{"compound": "Ga2InP3", "space_group": "Cc", "method": "DFT (r2SCAN)", "theoretical bandgap energy [eV]": 1.78}
{"compound": "sulvanite-type copper tantalum sulfide", "experiment": "band gap 2.75 eV (sulvanite)", "method": "r2SCAN+rVV10", "theoretical bandgap energy [eV]": 2.06}
{"compound": "La2H3P3O9", "space_group": "Pnma", "method": "DFT (r2SCAN)", "theoretical bandgap energy [eV]": 5.36}
{"compound": "GaKTe2", "space_group": "Fdd2", "method": "r2SCAN+rVV10", "theoretical bandgap energy [eV]": 1.88}